rhombohedral Mn2InCr3Se8 (R-3m), for T = 600 K
functional: r²SCAN
cubic anharmonic force as a percentage of the harmonic force at classical thermal displacements: 27
4ph percentage of the scattering rate of heat-carrying modes: 11
percentage contribution of tunneling to thermal conductivity: 6